{"formula": "CH3C(C)CH adsorbed on the Rh (111) facet", "xc": "optB88-vdW//rev-vdW-DF2", "remark": "the same calculation in rev-vdW-DF2 missed its lab check", "formation energy w.r.t. CH4(g) + H2(g) [eV]": 3.54}
{"formula": "bare Ir(111)", "case": "tricarbonyl(trimethylenemethane)ruthenium adsorbed, 1.02 nm² cell", "xc": "r2SCAN+rVV10", "remark": "the adsorbed molecule has a nearly broken bond", "d(C_ads–Ir_surf), shortest [Å]": 1.99, "d(Ru_ads–Ir_surf), shortest [Å]": 2.65, "largest Ru-C bond stretch on adsorption [%]": 76, "net charge of the adsorbed molecule by Bader charge analysis [e]": -0.24}
{"formula": "the aqueous cleavage of the Si-O bond of SiF3-OAs(OH)2 (a cluster model of arsenic-doped oxide) by OH⁻", "case": "3 further explicit waters, etchant at 1 mol/L, associative path", "xc": "PBE0-D3(BJ)/SMD//B3LYP-D4", "remark": "this method missed its lab check; the change with temperature is unreliable", "log10 of the per-bond transition state theory rate in s⁻¹ at 80 °C in 1 M etchant": 3.7}
{"formula": "(111) rs-SrO/rs-BaO SL", "case": "layers 1 and 1 cation planes thick, unstressed R-3m cell, pseudo-cubic axes ordered a ≤ b ≤ c, one domain at 0 K, strain held fixed", "xc": "DFT (LDA)", "remark": "not checked against measurements", "out-of-plane εr between E = ±1 MV/cm": 32.7, "polarization change ΔP⊥ under 1 MV/cm applied normal to the layers [μC/cm²]": 2.80, "energy storage density (ESD) for a cross-plane field of 1 MV/cm [J/cm³]": 1.41}
{"formula": "clean (111) facet of Cu", "case": "reaction HfCp(NMe2)3 → C11H22HfN3* + H* (by C-H scission; HfCp(NMe2)3 = (cyclopentadienyl)tris(dimethylamido)hafnium) at a full inhibitor layer of diethyl sulfide (bound by Et2S → C4H9S* + ½ H2; 2.7 per nm²), A = 1.48 nm² per cell", "xc": "optB88-vdW//r2SCAN+rVV10", "remark": "not checked against measurements; a product has no bond to the surface, and might desorb", "ΔE_rxn (separated reactants → adsorbed products) [eV]": 0.33}
{"formula": "neutral Cl atom interacting with a neutral Rh atom in vacuum", "case": "lowest-energy state found, classical scattering from the repulsive branch, as a function of c.m. collision energy", "xc": "scalar-relativistic MP2", "remark": "not checked against measurements", "transport cross section at 100 eV [Å²]": 3.68, "transport cross section at 300 eV [Å²]": 2.34, "transport cross section at 1000 eV [Å²]": 1.25, "transport cross section at 3000 eV [Å²]": 0.609}
{"formula": "bare Mo(110)", "case": "full inhibitor layer of acetic acid (bound by AcOH → C2H3O* + O* + ½ H2), 1.54 nm² cell, 3.9 molecules per nm²", "xc": "RPBE//r2SCAN+rVV10", "remark": "r2SCAN+rVV10 missed its lab check on layers' densities and losses; the first product reacted further", "layer-averaged reaction energy per molecule [eV]": -1.87, "reaction energy of putting back the most weakly held molecule [eV]": -1.18}
{"formula": "HgPd5As", "sg": "#123", "case": "geometry optimized at the r²SCAN level", "xc": "r2SCAN + Boltzmann transport with a constant mean free path", "remark": "this method missed its lab check; a component's sign depends on the scattering that is assumed", "ordinary RH at 295 K (H ∥ a, low-field limit, negative if electron-like) [×10⁻¹⁰ m³/C]": 1.88, "low-field ordinary Hall coefficient RH at 295 K for B ∥ c [×10⁻¹⁰ m³/C]": 1.44, "ordinary Hall coefficient R0 in the weak-field limit at 295 K, averaged over directions (negative for electron-like carriers) [×10⁻¹⁰ m³/C]": 1.73}
{"formula": "hydroxyl-covered (0001) face of alpha-Al2O3 with 15.3 bridged OH groups/nm²", "case": "band of the bend of OH bonded to two Al (mixed with the Al-O stretch of OH bonded to two Al; the 5th highest in wavenumber of 5 such; 2 modes per cell) at the reacting site after the step O-H* + MoCl5 → O-MoCl4* + HCl, in-plane cell area of 1.4 nm²", "xc": "r2SCAN+rVV10", "remark": "the product may have lower forms; less sure, as it couples to atoms that were held", "participation of the named motion in the band [%]": 50}
{"formula": "gaseous dichlorodimethylsilane (SiMe2Cl2)", "case": "C atom (bonded to 3 H and Si; one of 2 alike), in the isolated-molecule limit", "xc": "RPBE ΔSCF on r2SCAN+rVV10 geometries", "C 1s binding energy (referenced to the vacuum level, calibrated to one measured line) [eV]": 290.48, "EB(C 1s) − EB(C 1s of C bonded to 4 H in gas-phase CH4) [eV]": -0.36}
{"formula": "gas-phase conversion of SiCl4 to Si2Cl6 via silylation by SiHCl3 with release of HCl", "xc": "transition-state theory with Eckart tunneling on CCSD(T)//ωB97X-D3(BJ)", "remark": "not checked against measurements", "log10 k_HPL at 100 °C (k in cm³/molecule/s)": -57.0, "log10 k_HPL at 200 °C (k in cm³/molecule/s)": -48.1, "log10 k_HPL at 300 °C (k in cm³/molecule/s)": -42.2, "log10 k_HPL at 400 °C (k in cm³/molecule/s)": -38.0}
{"formula": "gaseous Si(allyl)Me3", "case": "name: (allyl)trimethylsilane", "xc": "PBE0-D3(BJ)//ωB97X-D3(BJ)", "remark": "not checked against measurements", "first vertical ionization energy [eV]": 8.70, "AIE [eV]": 8.03}
{"formula": "amorphous gallium-zinc oxide (1:1 Ga:Zn)", "case": "Ga atom (bonded to 4 O at 1.83 to 1.88 Å), pristine, quenched model 2", "xc": "DFT-r2SCAN", "remark": "such values missed their lab check; a learned potential made the glass", "⁷¹Ga QCC (C_Q) [MHz]": 13.6, "quadrupolar asymmetry parameter ηQ": 0.12}
{"formula": "wet-etch step in which aqueous HF2⁻ breaks the SiF-Si bond at a Si(111)-like corner of the H-capped Si10 cage", "case": "1 M etchant, 3 more waters treated explicitly, associative channel", "xc": "B3LYP-D4/C-PCM", "remark": "this method missed its lab check", "ΔG(lower → upper point) at T = 25 °C using the barrier-determining pair from ωB97M-V [kJ/mol]": 99.7}
{"formula": "amorphous indium-gallium oxide (3:1 In:Ga)", "case": "O atom (bonded to 3 In and 1 Ga; 2.82 Å from the defect) at an O vacancy holding one H (charge +1; as H on metal; the missing O was bonded to 3 In and 1 Ga; nearest metals In at 2.0 Å, In at 2.2 Å, In at 2.3 Å, Ga at 2.9 Å and In at 3.7 Å)", "xc": "LAK on r2SCAN geometries", "remark": "such values missed their lab check; a learned potential made the glass", "¹⁷O quadrupolar coupling constant C_Q [MHz]": 2.74}
{"formula": "rearranged form of α-cristobalite SiO2(101) with NH2, after replacing 2.5 NH2 per nm² by Cl", "case": "reaction NH2(surface) + 1/2 Cl2(g) → Cl(surface) + 1/2 N2(g) + H2(g), surface area of 1.63 nm² per cell", "xc": "HSE06//r2SCAN+rVV10", "remark": "not checked against measurements; the surface is metastable, as it has a lower form", "integral reaction energy at this coverage, averaged from zero coverage [eV]": -0.16}
{"formula": "gas-phase reaction SiCl4(PMe3) → SiCl4 + PMe3", "xc": "PBE0-D3(BJ)", "Si-P bond distance to the departing ligand in the reactant complex [Å]": 2.394, "total Mayer-Wiberg bond order to the leaving ligand": 0.59, "relaxed force constant (1/compliance constant) of the scissile bond [N/m]": 93, "net Bader charge on the leaving group in the reactant [e]": 0.15, "unrelaxed electronic dissociation energy [kJ/mol]": 173}
{"formula": "clean (110) facet of W", "case": "inhibitor layer of diethyl disulfide (bound by Et2S2 → 2 C2H5S*), 1.48 nm² surface unit cell, packing density 0.7 molecules/nm²", "xc": "r2SCAN+rVV10", "A_vdW/A_surface, with A_vdW the area covered by the molecules' van der Waals spheres": 0.27, "maximum opening diameter [Å]": 8.9, "mean z_top of the molecules above the surface [Å]": 4.9}
{"formula": "beta-Ta2H", "case": "crystal structure from r²SCAN, cell edges a, b, c in order of increasing length", "xc": "PBEsol + Boltzmann transport with a constant mean free path", "remark": "the same calculation in r2SCAN missed its lab check", "ordinary RH at 295 K (H ∥ a, low-field limit, negative if electron-like) [×10⁻¹⁰ m³/C]": 2.54, "ordinary low-field Hall coefficient RH for B ∥ b at 295 K (negative for electrons) [×10⁻¹⁰ m³/C]": 1.57, "low-field ordinary Hall coefficient RH at 295 K for B ∥ c [×10⁻¹⁰ m³/C]": 1.06, "ordinary Hall coefficient R0 in the weak-field limit at 295 K, averaged over directions (negative for electron-like carriers) [×10⁻¹⁰ m³/C]": 1.72}
{"formula": "gaseous RuI(CO)", "case": "name: carbonyliodoruthenium", "xc": "ωB97M-V without VV10//ωB97X-D3(BJ)", "remark": "a ground state's spin is unsure", "permanent dipole moment (PDM) [D]": 3.60}
{"formula": "Bi2Nb3S6", "sg": "P63/mcm", "case": "r2SCAN structure", "xc": "r2SCAN + Boltzmann transport with a constant relaxation time", "remark": "this method missed its lab check on Hall coefficients for a constant mean free path", "ordinary RH at 295 K (H ∥ a, low-field limit, negative if electron-like) [×10⁻¹⁰ m³/C]": 10.8, "low-field ordinary Hall coefficient RH at 295 K for B ∥ c [×10⁻¹⁰ m³/C]": 41.6, "ordinary Hall coefficient R0 in the weak-field limit at 295 K, averaged over directions (negative for electron-like carriers) [×10⁻¹⁰ m³/C]": 21.1}
{"formula": "surface-bound SiH2F2 on silicon-terminated TaSi2(10-12)", "xc": "detailed balance with unit sticking on r2SCAN+rVV10//rev-vdW-DF2", "remark": "the same calculation in rev-vdW-DF2 missed its lab check on binding energies", "log₁₀ of the desorption rate coefficient in s⁻¹ at 200 °C": 7.3, "log₁₀ of the desorption rate coefficient in s⁻¹ at 300 °C": 9.0, "log₁₀ of the desorption rate coefficient in s⁻¹ at 400 °C": 10.1}
{"formula": "diamond cubic Si", "case": "interstitial Ta atom, charge +1, spin 1, about C3v symmetry, nucleus: Si with 4 Si at 2.35 to 2.44 Å and 1 Ta at 2.75 Å, 2.75 Å from the atom with the most spin, mean of 3 alike", "xc": "DFT-HSE06", "remark": "the ground state is unsure; sensitive to the k-mesh", "∫(ρ↑ − ρ↓) dV over the atom's Voronoi cell [electrons]": 0.126, "spin-up minus spin-down s occupation in the atom's PAW sphere [electrons]": 0.002, "PAW-sphere p spin population of the atom [electrons]": 0.042, "atomic d spin population ρd (PAW sphere) [electrons]": 0.001}
{"formula": "monoclinic (P21/c) ZrO2 with Ta on 12.5% of the cation sites and compensating vacancies on 3.12% of the cation sites", "case": "stress-free, one quasi-random Zr27Ta4O64 cell", "xc": "DFT-PBEsol", "remark": "not checked against measurements", "calculated band gap Eg (counting any defect levels) [eV]": 3.42}
{"formula": "an adatom of In on free-standing monolayer 2H-MoSe2", "xc": "r2SCAN+rVV10+SOC", "remark": "such values missed their lab check", "E(+/0) - E_VBM [eV]": 1.07, "E_CBM - E(+/0) [eV]": 0.40, "(+1/0) charge transition level relative to the vacuum level [eV]": -4.41, "E(0/-) - E_VBM [eV]": 1.94, "E_CBM - E(0/-) [eV]": -0.47, "(0/-1) charge transition level relative to the vacuum level [eV]": -3.54}
{"formula": "amorphous InGaZnO4 of low density (5.24 g/cm³)", "case": "Zn atom (bonded to 4 O at 1.98 to 2.09 Å), defect-free, quenched sample 2", "xc": "LAK on r2SCAN geometries", "remark": "such values missed their lab check; a learned potential made the glass", "C_Q(⁶⁷Zn) [MHz]": 18.5}
{"formula": "oxygen vacancy near the a-HfO2/a-InGaZnO4 interface", "case": "at a depth of 2.0 Å in amorphous InGaZnO4 from interface 2, with 2 Ga, 1 In and 1 Zn nearest neighbors", "xc": "DFT-HSE06", "remark": "one site in one model; shallow levels aren't counted; a nearby site is lower; a lower state of another sort isn't counted; a lower structure may be missing", "stable defect charge from VBM to CBM of amorphous InGaZnO4 [e]": 2}
{"formula": "gaseous Ir(NH2)⁺", "case": "quartet, cation of: amidoiridium", "xc": "ωB97X-D3(BJ)", "ZPE correction [eV]": 0.671}
{"formula": "free-standing (001) slab of monoclinic (P21/c) ZrO2 with 6 cation layers", "case": "under -1.5% biaxial strain, clean surfaces", "xc": "HSE06 on r2SCAN+rVV10 geometries", "remark": "this method missed its lab check; the k-mesh can miss a band edge", "ionization energy (IE) from the bulk VBM to the mean vacuum level of the two faces [eV]": 8.49}
{"formula": "monoclinic HfO2", "case": "Nb replacing Hf, M_tot = 1 μ_B at q = 0, M_tot = 2 μ_B at q = -1", "xc": "DFT-r2SCAN", "remark": "such energies were too low in their lab check", "vertical PL energy, conduction band electron captured by the defect at q = 0 [eV]": 0.06, "E_opt (vertical), electron photoionization to the conduction band from charge -1 [eV]": 1.66}
{"formula": "the aqueous oxidation of the Ge-Si bond of Ge(SiH3)(OH)2-SiH3 (a cluster model of SiGe) by H2O2 with H3O⁺", "case": "3 further explicit waters, etchant at 1 mol/L, its parts already together, multistep oxidation", "xc": "LC-ωPBE-D3(BJ)/SMD//B3LYP-D4", "remark": "this method missed its lab check; ωB97M-V's barriers for Ge and SiGe are far above those from measured etch rates", "activation free energy at 25 °C (largest rise from the reactants or any earlier minimum) [kJ/mol]": 101.8, "log10 k (Eyring, per bond, k in s⁻¹, 25 °C, 1 M preassociated etchant)": -5.0}
{"formula": "ZrHfO4", "sg": "#7", "case": "C replacing O adjacent to N replacing O, polar orthorhombic phase, Hf and Zr in alternate (001) planes, charge +1, on the O site with 2 Hf at 2.12 to 2.24 Å and 2 Zr at 2.15 to 2.26 Å and the O site with 2 Hf at 2.13 to 2.25 Å and 2 Zr at 2.13 to 2.26 Å, atom: Zr with 5 O at 2.04 to 2.28 Å, 1 N at 2.17 Å and 1 C at 2.20 Å, 2.2 Å from the defect", "xc": "HSE06 ΔSCF on r2SCAN geometries", "remark": "such values missed their lab check, which had only other elements", "Zr 3d XPS chemical shift relative to the defect-free host [eV]": -1.23}